At the a mean-field microkinetic model on RPBE//rev-vdW-DF2 (worse than guessing on published processes) level, the CpIr(CO)2/purge/NH3/purge/H2/purge recipe for thermal ALD of Ir on Ir(111) (doses: 10 Pa for 2 s then 100 Pa for 10 s then 100 Pa for 10 s, with 5 s purges) (remark: this model missed its lab check; the precursor already loosens a ligand as it lands; the model has no sink for the precursor's carbon, so any that stays limits growth; no growth of Ir; that may be false, as this functional puts deposition too far uphill) shows a net Ir growth per cycle (100 °C) of 0.00 atoms/nm².